{"compound": "Hf3Co5B2", "space_group": "P4/mbm", "method": "DFT (r2SCAN)", "N_5d(EF) of Hf in states/(eV·Hf atom)": 0.24, "N_3d(EF) of Co in states/(eV·Co atom)": 0.29, "N_2p(EF) of B in states/(eV·B atom)": 0.13}
{"compound": "Nb3Ru3Pd2", "space_group": "Pmmm, orthorhombic", "method": "DFT (r2SCAN)", "N_4d(EF) of Nb in states/(eV·Nb atom)": 0.96, "N_4d(EF) of Ru in states/(eV·Ru atom)": 0.74, "N_4d(EF) of Pd in states/(eV·Pd atom)": 0.26}
{"compound": "Sc2Co3Ru", "space_group": "P63/mmc, hexagonal", "method": "DFT (r2SCAN)", "N_3d(EF) of Sc in states/(eV·Sc atom)": 0.40, "N_3d(EF) of Co in states/(eV·Co atom)": 0.94, "N_4d(EF) of Ru in states/(eV·Ru atom)": 0.73}
{"compound": "Zr4Cr4Si7", "space_group": "I4/mmm, tetragonal", "method": "DFT (r2SCAN)", "N_4d(EF) of Zr in states/(eV·Zr atom)": 0.72, "N_3d(EF) of Cr in states/(eV·Cr atom)": 0.82, "N_3p(EF) of Si in states/(eV·Si atom)": 0.12}
{"compound": "La4RuGa", "space_group": "C2/c", "method": "DFT (r2SCAN)", "N_5d(EF) of La in states/(eV·La atom)": 0.62, "N_4f(EF) of La in states/(eV·La atom)": 0.061, "N_4d(EF) of Ru in states/(eV·Ru atom)": 0.30, "N_4s(EF) of Ga in states/(eV·Ga atom)": 0.022, "N_4p(EF) of Ga in states/(eV·Ga atom)": 0.35}
{"compound": "LaNi4Au8", "space_group": "I4/mmm, tetragonal", "method": "DFT (r2SCAN)", "N_5d(EF) of La in states/(eV·La atom)": 0.22, "N_4f(EF) of La in states/(eV·La atom)": 0.060, "N_3d(EF) of Ni in states/(eV·Ni atom)": 0.95, "N_5d(EF) of Au in states/(eV·Au atom)": 0.093}
{"compound": "CuV2Se4", "space_group": "Fd-3m, cubic", "method": "DFT (r2SCAN)", "N_3d(EF) of Cu in states/(eV·Cu atom)": 0.25, "N_3d(EF) of V in states/(eV·V atom)": 1.42, "N_4p(EF) of Se in states/(eV·Se atom)": 0.26}
{"compound": "NiInSe2", "space_group": "Cc, monoclinic", "method": "DFT (r2SCAN)", "N_3d(EF) of Ni in states/(eV·Ni atom)": 0.46, "N_5s(EF) of In in states/(eV·In atom)": 0.023, "N_5p(EF) of In in states/(eV·In atom)": 0.030, "N_4p(EF) of Se in states/(eV·Se atom)": 0.046}
{"compound": "Sc2Zn16Sn", "space_group": "R3m, rhombohedral", "method": "DFT (r2SCAN)", "N_3d(EF) of Sc in states/(eV·Sc atom)": 0.78, "N_3d(EF) of Zn in states/(eV·Zn atom)": 0.006, "N_5s(EF) of Sn in states/(eV·Sn atom)": 0.035, "N_5p(EF) of Sn in states/(eV·Sn atom)": 0.17}
{"compound": "BaPtBi2", "space_group": "Cmcm, orthorhombic", "method": "r²SCAN+rVV10", "N_5d(EF) of Ba in states/(eV·Ba atom)": 0.25, "N_5d(EF) of Pt in states/(eV·Pt atom)": 0.23, "N_6s(EF) of Bi in states/(eV·Bi atom)": 0.032, "N_6p(EF) of Bi in states/(eV·Bi atom)": 0.36}
{"compound": "Ag3GaAl2", "space_group": "Pmmn, orthorhombic", "method": "DFT (r2SCAN)", "N_4d(EF) of Ag in states/(eV·Ag atom)": 0.050, "N_4s(EF) of Ga in states/(eV·Ga atom)": 0.11, "N_4p(EF) of Ga in states/(eV·Ga atom)": 0.27, "N_3p(EF) of Al in states/(eV·Al atom)": 0.26}
{"compound": "MoGaAl4", "space_group": "Cmc21, orthorhombic", "method": "DFT (r2SCAN)", "N_4d(EF) of Mo in states/(eV·Mo atom)": 0.59, "N_4s(EF) of Ga in states/(eV·Ga atom)": 0.031, "N_4p(EF) of Ga in states/(eV·Ga atom)": 0.11, "N_3p(EF) of Al in states/(eV·Al atom)": 0.15}
{"compound": "CaMgPt2Ge2", "space_group": "P-3m1", "method": "DFT (r2SCAN)", "N_3d(EF) of Ca in states/(eV·Ca atom)": 0.26, "N_5d(EF) of Pt in states/(eV·Pt atom)": 0.25, "N_4s(EF) of Ge in states/(eV·Ge atom)": 0.033, "N_4p(EF) of Ge in states/(eV·Ge atom)": 0.55}
{"compound": "BaFeF6", "space_group": "R-3m", "method": "r²SCAN+U", "N_5d(EF) of Ba in states/(eV·Ba atom)": 0.036, "N_3d(EF) of Fe in states/(eV·Fe atom)": 1.27, "N_2p(EF) of F in states/(eV·F atom)": 0.46}
{"compound": "Ce2TaS6", "space_group": "P21/c, monoclinic", "method": "DFT (r2SCAN)", "N_5d(EF) of Ce in states/(eV·Ce atom)": 0.030, "N_4f(EF) of Ce in states/(eV·Ce atom)": 2.88, "N_5d(EF) of Ta in states/(eV·Ta atom)": 0.11, "N_3p(EF) of S in states/(eV·S atom)": 0.079}
{"compound": "MoRu", "space_group": "C2/m, monoclinic", "method": "DFT (r2SCAN)", "N_4d(EF) of Mo in states/(eV·Mo atom)": 0.61, "N_4d(EF) of Ru in states/(eV·Ru atom)": 0.41}